First-principles data

r2SCAN with HSE06 band edges run on normal spinel Mg2O4Ti in Fd-3m, cubic, Cl atom occupying an O lattice site (remark: further charges may be stable) finished: unpaired electrons (charge +1) = 0.00, unpaired electrons (charge 0) = 1
r2SCAN with HSE06 band edges run on PtIn6Ge2O9 in Fm-3m, Pt on Ge's site finished: unpaired electrons (charge +1) = 1, unpaired electrons (charge -1) = 1, unpaired electrons (charge -3) = 1, unpaired electrons (charge -4) = 0.00
r2SCAN+rVV10 with HSE06 band edges run on BaCaP2Zn in Cmc21, orthorhombic, P vacancy, site at 0 0.45 0.51, multiplicity 4, Wyckoff letter a (remark: further charges may be stable) finished: unpaired electrons (charge +2) = 1, unpaired electrons (charge +1) = 0.00
r2SCAN with HSE06 band edges run on Cu3P4S3Br3 in Pnma, Te on Br's site, site 8d at 0.2 0.05 0.84 finished: unpaired electrons (charge +1) = 0.00, unpaired electrons (charge 0) = 1, unpaired electrons (charge -1) = 0.00
r2SCAN with HSE06 band edges run on chalcopyrite As2BeSi, Si antisite on the As site finished: unpaired electrons (charge 0) = 1, unpaired electrons (charge -1) = 0.00
r2SCAN+rVV10 with HSE06 band edges run on ordered CdTe0.25Se0.75 in R3m, rhombohedral, Te antisite on the Cd site, site at 0 0 0.49, multiplicity 3, Wyckoff letter a (remark: further charges may be stable) finished: unpaired electrons (charge +1) = 1, unpaired electrons (charge 0) = 0.00
r2SCAN with HSE06 band edges run on Ca3Ga2N4 in C2/c, Ga on N's site, site 8f at 0.12 0.33 0.02 (remark: further charges may be stable) finished: unpaired electrons (charge +4) = 0.00, unpaired electrons (charge +2) = 0.00, unpaired electrons (charge +1) = 1, unpaired electrons (charge 0) = 2, unpaired electrons (charge -1) = 1, unpaired electrons (charge -2) = 0.00
r2SCAN with HSE06 band edges run on 24R-CSi, Al atom occupying a Si lattice site, site at 0 0 0.71, multiplicity 3, Wyckoff letter a (remark: further charges may be stable) finished: unpaired electrons (charge 0) = 1, unpaired electrons (charge -1) = 0.00
r2SCAN with HSE06 band edges run on BaZn2O3 in Immm, N on O's site, site 4j at 0.5 0 0.21 (remark: further charges may be stable) finished: unpaired electrons (charge +3) = 2, unpaired electrons (charge +1) = 2, unpaired electrons (charge 0) = 1, unpaired electrons (charge -1) = 0.00
r2SCAN with HSE06 band edges run on Ag2Zn3F8 in C2/m, Li on Zn's site, site 2a at 0 0 0 (remark: further charges may be stable; Its formation energy is below zero at every Fermi level, so either the crystal takes up this defect in bulk, or a competing phase that would limit it isn't listed) finished: unpaired electrons (charge 0) = 1, unpaired electrons (charge -1) = 0.00
r2SCAN with HSE06 band edges run on wurtz-stannite AgCd2GaS4, Cd antisite on the Ga site finished: unpaired electrons (charge 0) = 1, unpaired electrons (charge -1) = 0.00
r2SCAN+rVV10 with HSE06 band edges run on BiS3Sc in P21/m, monoclinic, Pb atom occupying a Bi lattice site (remark: further charges may be stable) finished: unpaired electrons (charge 0) = 1, unpaired electrons (charge -1) = 0.00
r2SCAN with HSE06 band edges run on Cu2Al2SeS3 in C2, N on Se's site (remark: further charges may be stable) finished: unpaired electrons (charge 0) = 1, unpaired electrons (charge -1) = 0.00
r2SCAN with HSE06 band edges run on BaBe2Si2O7 in Pmn21, Si vacancy (remark: further charges may be stable) finished: unpaired electrons (charge -4) = 0.00
r2SCAN with HSE06 band edges run on MgN2Zr in R-3m, rhombohedral, Zr self-interstitial (remark: further charges may be stable) finished: unpaired electrons (charge +3) = 1
r2SCAN with HSE06 band edges run on Mg5O6Zn in C2/m, monoclinic, F atom occupying an O lattice site, Wyckoff position 8j (0.25, 0.17, 0.25) (remark: further charges may be stable) finished: unpaired electrons (charge +1) = 0.00, unpaired electrons (charge 0) = 1
r2SCAN with HSE06 band edges run on Bi6CaO20V4 in P-1, triclinic, H interstitial finished: unpaired electrons (charge +1) = 0.00, unpaired electrons (charge 0) = 1, unpaired electrons (charge -1) = 0.00
r2SCAN+rVV10 with HSE06 band edges run on sulvanite Cu3NbTe4 in P-43m, Nb on Cu's site finished: unpaired electrons (charge +2) = 0.00, unpaired electrons (charge +1) = 1, unpaired electrons (charge 0) = 2, unpaired electrons (charge -1) = 1
r2SCAN+rVV10 with HSE06 band edges run on C2H4K2N2O5 in P21/c, monoclinic, K vacancy, at (0.19, 0.74, 0.22) on a 4e lattice site (remark: further charges may be stable) finished: unpaired electrons (charge 0) = 1, unpaired electrons (charge -1) = 0.00
r2SCAN with HSE06 band edges run on monoclinic LaO4V, H interstitial finished: unpaired electrons (charge +1) = 0.00, unpaired electrons (charge 0) = 1, unpaired electrons (charge -1) = 0.00
r2SCAN with HSE06 band edges run on Ca2Ge7O16 in P-4b2, tetragonal, H interstitial finished: unpaired electrons (charge +1) = 0.00, unpaired electrons (charge 0) = 1, unpaired electrons (charge -1) = 0.00
r2SCAN+rVV10 with HSE06 band edges run on LiBaAs in P-6m2, La on Ba's site finished: unpaired electrons (charge +1) = 0.00, unpaired electrons (charge 0) = 1
r2SCAN with HSE06 band edges run on B15BaK7O30Y2 in R32, rhombohedral, Zr atom occupying an Y lattice site (remark: further charges may be stable) finished: unpaired electrons (charge +1) = 0.00, unpaired electrons (charge 0) = 1
r2SCAN+rVV10 with HSE06 band edges run on GeSc2Te4 in C2/m, monoclinic, Sc self-interstitial (remark: further charges may be stable) finished: unpaired electrons (charge +3) = 0.00, unpaired electrons (charge +2) = 1
r2SCAN+rVV10 with HSE06 band edges run on Al2MgS4 in R-3m, rhombohedral, S antisite on the Al site finished: unpaired electrons (charge +1) = 0.00, unpaired electrons (charge 0) = 1, unpaired electrons (charge -1) = 0.00, unpaired electrons (charge -2) = 1, unpaired electrons (charge -3) = 0.00
r2SCAN with HSE06 band edges run on AsBe2Ge2P3 in C2, monoclinic, P vacancy, 2b site (0, 0.78, 0.5) finished: unpaired electrons (charge +1) = 0.00, unpaired electrons (charge 0) = 1, unpaired electrons (charge -1) = 0.00
r2SCAN with HSE06 band edges run on inverse spinel Ga2MgO4 in Imma, orthorhombic, Mg antisite on the Ga site, site at 0 0 0, multiplicity 4, Wyckoff letter a (remark: further charges may be stable) finished: unpaired electrons (charge 0) = 1, unpaired electrons (charge -1) = 0.00
r2SCAN+rVV10 with HSE06 band edges run on Mg4SSe2Te in P-4m2, tetragonal, Li atom occupying a Mg lattice site, 2g (0, 0.5, 0.15) (remark: further charges may be stable) finished: unpaired electrons (charge 0) = 1, unpaired electrons (charge -1) = 0.00
r2SCAN+rVV10 with HSE06 band edges run on FO3PSn in P21/c, monoclinic, In atom occupying a Sn lattice site finished: unpaired electrons (charge +1) = 0.00, unpaired electrons (charge 0) = 1, unpaired electrons (charge -1) = 0.00
r2SCAN with HSE06 band edges run on scheelite LuO4V, Si atom occupying a vanadium lattice site (remark: further charges may be stable) finished: unpaired electrons (charge +1) = 0.00, unpaired electrons (charge 0) = 1, unpaired electrons (charge -1) = 0.00
r2SCAN+rVV10 with HSE06 band edges run on In2Mg2Se5 in P-3m1, trigonal, Li atom occupying a Mg lattice site finished: unpaired electrons (charge +1) = 0.00, unpaired electrons (charge 0) = 1, unpaired electrons (charge -1) = 0.00
r2SCAN with HSE06 band edges run on LiNbO3-type O3TiZn, Al atom occupying a Zn lattice site (remark: further charges may be stable) finished: unpaired electrons (charge +1) = 0.00, unpaired electrons (charge 0) = 1